First-principles data

Q: What does r2SCAN+rVV10 give for F2 adsorbed on Mo(110), with half a layer of O in threefold hollows (2×1) (coverage 0.89 per nm², reacted: split into 2 × F (on Mo), 1 F-F bond opened)?
A: The shortest F(adsorbate)-Mo(surface) bond length is 2.11 Å.

Q: What does ωB97M-V//ωB97X-D3(BJ) give for gaseous HSCHCH2SH (remark: not checked against measurements)?
A: The adiabatic EA with the anion optimized to a complex of weakly interacting fragments is 2.36 eV.

Task: estimate the r2SCAN on r2SCAN+rVV10 geometries result for a surface O atom (bonded to 2 Hf, and to Ru of the adsorbate; 0.7 Å below the adsorbate-free surface's top heavy atom) beside the adsorbed product of the step O-H* + RuCp2 → O-Ru(C5H5)* + CpH on hydroxylated m-HfO2(-111) with terminal and bridging OH coverages of 2.3 and 2.3 nm⁻² (θ = 0.76 nm⁻²) (remark: the product may have lower forms).
Answer: Bader atomic charge q(O) in the electronic ground state -1.20 e and atoms-in-molecules (AIM) charge on O with the core vacancy present and its charge counted -0.76 e

Q: What does DFT-PBEsol give for C on O's site in a stack of monoclinic HfO2(010) between TiN(001) electrodes with 3.7 more O per nm² (2.2 Å from the electrode's outer plane at interface 1, at a site bonded to 2 Hf + 1 Ti, 9.4×10¹³ per cm²) (remark: one site in one model; only its sign was checked against measurements)?
A: The electron barrier shift (positive for an increase in effective work function) is 0.20 eV.

Task: estimate the r2SCAN + T-matrix and Boltzmann transport result for Sc_Mg in MgO (1×10²⁰ cm⁻³ of defects in the +1 charge state, neglecting phonon-carrier scattering) (remark: this method missed its lab check on dopants that give free carriers; the defect's scattering is probably a little low).
Answer: average inverse relaxation time for phonon-defect scattering at 2 THz 0.079 ns⁻¹, average inverse relaxation time for phonon-defect scattering at 3 THz 0.28 ns⁻¹, average inverse relaxation time for phonon-defect scattering at 4 THz 0.81 ns⁻¹, average inverse relaxation time for phonon-defect scattering at 6 THz 13 ns⁻¹, average inverse relaxation time for phonon-defect scattering at 8 THz 64 ns⁻¹ and average inverse relaxation time for phonon-defect scattering at 12 THz 110 ns⁻¹

Task: estimate the DFT-r2SCAN result for an In atom (bonded to 5 O; 2.68 Å from the defect) at an O vacancy holding two H (charge +2; as one H on metal and a hydroxyl; the missing O was bonded to 4 In; nearest metals In at 2.1 Å, In at 2.2 Å, In at 2.7 Å, In at 3.1 Å and In at 3.5 Å) in amorphous In-Zn oxide (In:Zn = 2:1) (remark: not checked against measurements; a learned potential made the glass; without the cell's charged background, about 0.2 eV higher per unit of positive charge; with the core hole its sign may differ).
Answer: initial-state ΔBE(In 1s) vs. the In mean in the defect-free film 0.31 eV and initial-state In 1s core-level binding energy shift relative to the same atom in the defect-free structure 0.36 eV

Task: estimate the rev-vdW-DF2//r2SCAN+rVV10 result for the reaction HF(g) → HF(surface, split or whole) on hydroxylated bixbyite In2O3(111), with 3.4 bridging OH per nm², after adsorbing 3.4 HF per nm² (1.78 nm² cell) (remark: not checked against measurements; a rebuilt layer, which a real surface needn't reach).
Answer: average reaction energy from zero to this coverage -1.27 eV and mean ΔE_rxn from 2.3 nm⁻² up to this coverage -1.17 eV

Q: What does HSE06 (partly with r2SCAN force constants) + T-matrix and Boltzmann transport give for Si_Sb in GaSb (defect charge -1, conc. 1E20 cm-3, temp. 300 K, relaxation-time approx., w/o free-carrier scattering) (remark: the same calculation in r2SCAN missed its lab check on dopants that give free carriers; the defect's scattering is probably a little low)?
A: The upper cutoff frequency for 50% of the cumulative phonon thermal conductivity is 1.1 THz and the Λ_ph at 50% cumulative κ_ph is 650 nm.